Calculations on Mo₃Rh (Immm, #71) with LDA yield a calculated band gap of 0.00 eV.